rev-vdW-DF2 gives a nanosheet of GeBi₂Se₂Te₂ a theoretical lowest direct band-gap energy E_dir of 0.859 eV.
PBEsol predicts that Co₂Fe₃V₃ in #115 (-0.5% biaxial strain parallel to (001)) has a magnetic moment per atom of 1.02 Bohr magnetons per atom.
PBE gives Zn₂Ag₂LaNa in #8 (-1.6% [010] uniaxial strain) a theoretical band gap of 0.00 eV.
LDA (VWN) gives MnNaH₃ in #221 (remark: not the ground state) a theoretical band gap of 0.00 eV.
PBE predicts that GeSi₆C₇ in #119 (-1% biaxial strain parallel to (100)) has an energy relative to the unstrained structure of 3.759 meV/atom and a mean in-plane stress σ∥ (positive = tensile) of -5.457 GPa.
PBEsol+D3(BJ) gives SnMg₂GeO₆ in #146 a theoretical band gap of 3.30 eV.
PBEsol gives Cu₂CoSnSe₄ (copper cobalt tin selenide) in #42 a magnetic moment per atom of 0.00 Bohr magnetons per atom.
PBEsol gives Nb₂AlScO₈ in #21 (+3.6% biaxial strain parallel to (010)) a volume of 12.6 A^3/atom.
r2SCAN+D3(BJ) predicts that ZnCd₂MgS₄ in #156 (+1% biaxial strain parallel to (0001)) has a theoretical lowest direct band-gap energy E_dir of 2.135 eV.
PBE predicts that GaP (gallium phosphide) (at the lattice parameters of InP) has a polycrystalline shear modulus in the Voigt-Reuss-Hill approximation of 32.65 GPa, an E_Hill of 61.88 GPa, an elastic stiffness c11 of 58.48 GPa, an elastic stiffness c12 of -1.23 GPa, an elastic stiffness c44 of 34.66 GPa and a longitudinal wave speed cL in a polycrystal of 4.436 km/s. Experimentally, unstrained GaP (zincblende, F-43m) has a shear modulus of 58 GPa (isotropic polycrystal average) and a Young's modulus of 142.9 GPa (isotropic polycrystal average).
LAK gives In₆Au₄K in #187 a formation energy from the elements of -0.33 eV per atom.
PBEsol predicts that NaCuVO4 in Cmcm (remark: doubtful) has a magnetic moment per atom of 0.14 Bohr magnetons per atom.
PBE gives rock-salt MgSe in Fm-3m (+1.2% biaxial strain in the (111) plane) a theoretical lowest direct band-gap energy E_dir of 2.171 eV. When unstrained MgSe (zincblende, F-43m) is measured, the band gap is 4.0 eV.
RPBE predicts that MoW₂O₉ in #65 has a theoretical lowest direct band-gap energy E_dir of 1.058 eV.
PBEsol gives Ga₈TaTi₄Sc in #12 a density of states N(E) averaged over approximately EF ± 0.4 eV of 0.680 states/eV per atom.
AM05 gives Sn₂Ti₂YSb in #99 (P = 2 GPa) a density of states N(E) averaged over approximately EF ± 0.2 eV of 0.907 states/eV per atom.
PET-OMAD-S (machine-learned potential) predicts that a nanosheet of GeBi₂Te₄ (biaxially strained in plane by +1%) has a frequency of the lowest Γ-point optical mode (negative values denote imaginary frequencies) of 29.32 1/cm.
PBEsol predicts that SiSn in #119 has a cell length a of 5.303 angstrom, a lattice constant c of 2.994 angstrom, a D_calc of 5.792 g/cm3 and a mean nearest-neighbor separation of 2.755 angstrom.
PBE predicts that Hf2Ti2AlN3 in P63/mmc (+2% biaxial strain in the (0001) plane) has a density of states N(E) averaged over approximately EF ± 0.4 eV of 0.323 states/eV per atom, an energy relative to the unstrained structure of 11.18 meV/atom and a mean in-plane stress σ∥ (positive = tensile) of 6.983 GPa.
rSCAN predicts that alpha-diplatinum silicide has a density of states N(E) averaged over approximately EF ± 0.2 eV of 0.239 states/eV per atom and a mean Fermi velocity ⟨vF⟩ of 11.08 10⁵ m/s.
r²SCAN predicts that Fe2CoNiB4 in Pm (remark: doubtful: it includes the strain energy of another functional's geometry) has a formation energy from the elements of -0.24 eV per atom.
r²SCAN predicts that CsNbWO6 in Imma (+4.5% biaxial strain in the (100) plane, other dimensions held) has a directional harmonic mean hole mass ⟨1/mh*⟩⁻¹ of 1.780 m₀, an energy relative to the unstrained structure of 57.12 meV/atom and a mean in-plane stress σ∥ (positive = tensile) of 12.08 GPa.
PBE gives a nanosheet of WSeTe (remark: doubtful) an electron affinity χ of 3.93 eV.
PW91 predicts that InGaP2 in P4/mmm (remark: doubtful) has a mean Fermi velocity ⟨vF⟩ of 9.638 10⁵ m/s.
PBE gives ZnHgMg₂O₄ in #38 a formation energy from the elements of -1.68 eV per atom.
RPBE predicts that a sheet of MoTe2 has an electron affinity χ of 3.76 eV.
PBEsol predicts that TaWCN in R3m (on the lattice of TaNbCN) has a mean nearest-neighbor separation of 2.143 angstrom and an average distance from the W site to its 6 nearest neighbors of 2.235 angstrom.
PBE+D3(BJ) predicts that Mo₂Nb₂SSe₇ in #156 (+1.6% [1-100] uniaxial strain) has a cell length a of 3.370 angstrom, a lattice constant c of 24.96 angstrom, a D_calc of 6.577 g/cm3, a mean nearest-neighbor separation of 2.537 angstrom, a distance from selenium to the closest atom in its first coordination shell of 2.536 angstrom and a distance from Se to its farthest first-shell neighbor of 2.603 angstrom.
r2SCAN+rVV10 gives Pb₂Si₄CGe₅ in #156 (P = 4.5 GPa) a density of states N(E) averaged over approximately EF ± 0.4 eV of 0.326 states/eV per atom.
SevenNet-0 (machine-learned potential) predicts that YAlO3 in Imma has a frequency of the lowest Γ-point optical mode (negative values denote imaginary frequencies) of 105.7 1/cm.
RPBE gives NaLiHg in P-6m2 a formation energy from the elements of -0.23 eV per atom.
r²SCAN gives fcc indium a density of states N(E) averaged over approximately EF ± 0.2 eV of 0.444 states/eV per atom.